First-principles data

compound  symmetry  system  theory  remark  result
trigonal CoGeTi  P31m, #157  palladium dopant on a germanium site (next to 3 Co and 6 Ti), substitution level 1/9  DFT (PBEsol)  doubtful: it relaxed to a cell whose proportions differ from the given one's by over 8%  DOS within ~0.4 eV of EF 0.834 states/eV per atom; total spin magnetic moment of the cell 0.000 μ_B; maximum spin magnetic moment on a single atom 0.000 μ_B
orthorhombic MoNbP3Ta  Amm2, #38  zirconium dopant on a niobium site, substitution level 1/5  DFT (r2SCAN)  -  DOS within ~0.4 eV of EF 0.269 states/eV per atom
orthorhombic CoCsS2  Immm, #71  antimony dopant on a sulfur site (site 1 of 2), substitution level 1/16  DFT (PBEsol)  -  DOS within ~0.4 eV of EF 0.797 states/eV per atom; electron spin polarization in an energy window around EF -9.60 %; total spin magnetic moment of the cell 4.757 μ_B; maximum spin magnetic moment on a single atom 0.483 μ_B
tetragonal Ag4Se5Sn  I4/m, #87  -  optPBE-vdW  -  DOS within ~0.4 eV of EF 0.452 states/eV per atom
HfZrFe4  F-43m  neutral Zr vacancy, 24-atom cell  DFT (PBEsol)  -  DOS within ~0.4 eV of EF 0.945 states/eV per atom; electron spin polarization in an energy window around EF -2.37 %; total spin magnetic moment of the cell 23.13 μ_B; maximum spin magnetic moment on a single atom 1.836 μ_B
trigonal TaTiW2  P-3m1, #164  -  MS-PBEl  -  DOS within ~0.4 eV of EF 1.014 states/eV per atom
Cr4Sn  I4/m  -  hybrid DFT (HSE06)  -  DOS within ~0.4 eV of EF 0.403 states/eV per atom
rhombohedral Al4NiRh2  R-3m, #166  neutral interstitial nickel, 28-atom simulation cell  DFT (PBEsol)  -  DOS within ~0.4 eV of EF 0.335 states/eV per atom
La2Y6AgAu3  I4mm  -  SOGGA  -  DOS within ~0.4 eV of EF 1.022 states/eV per atom; LaY3Ag2–LaY3Au2 mixing energy (P4/mmm endmembers as reference) -1.897 meV atom⁻¹
CaLa3Se4  Cmmm  S substituting for Se (next to 2 Ca and 4 La), 1 in 16  DFT (PBEsol)  -  DOS within ~0.4 eV of EF 0.510 states/eV per atom
hexagonal AlC3Hf4  P63/mmc, #194  -  DFT (r2SCAN)  -  DOS within ~0.4 eV of EF 0.195 states/eV per atom
Sr2MgAg  P4/mmm  Sn substituting for Mg, 1 in 8  hybrid DFT (HSE06)  -  DOS within ~0.4 eV of EF 0.669 states/eV per atom